Computed values

- reduced-density amorphous InGaZnO4 (ρ = 5.53 g cm⁻³), O atom (bonded to 2 In and 2 Zn; 2.58 Å from the defect) at an O vacancy holding two H (charge 0; as two H on metals; the missing O was bonded to 2 In and 2 Zn; nearest metals In at 2.0 Å, Zn at 2.2 Å, In at 2.3 Å, Zn at 2.5 Å and Zn at 3.5 Å): r2SCAN meta-GGA (remark: such values missed their lab check; a learned potential made the glass) quadrupole coupling C_Q of ¹⁷O 1.90 MHz, field-gradient asymmetry η 0.27